DFT (PBEsol) predicts that NbGa (Cmcm) has a cell volume per atom of 16.2 A^3/atom. r²SCAN-L gives Sc2AgSn (Fm-3m) a cell volume per atom of 21.1 A^3/atom. r²SCAN+SOC predicts that CaLuSe2 (R-3m) has an E_form of -2.04 eV per atom. DFT (PBEsol) gives BaSrSc2Se6 (Cm) a computed Eg^dir of 1.780 eV.